First-principles data

Calculations on a neutral Cu vacancy defect in tetragonal Pt2CuGa in I4/mmm, #139 (32 atoms/cell) with DFT (PBEsol) yield a density of electronic states g(E) within roughly 0.4 eV on either side of the Fermi level of 0.280 states/eV per atom.
With r2SCAN+D4, we obtain for a neutral Ga-on-Ag antisite (site 2 of 4) in Sr2Ag5Ga3 in P-4m2 (30-atom cell) a density of electronic states g(E) within roughly 0.4 eV on either side of the Fermi level of 0.371 states/eV per atom.
With mBEEF, we obtain for rhombohedral Li4ZnN2 in R-3m, #166 a directionally averaged hole effective mass (harmonic mean) of 1.240 m_e.
With PET-MAD-S 1.6 (machine-learned potential), we obtain for orthorhombic SrAuSn2 in Cmcm, #63 an average volume per atom of 28 A^3/atom.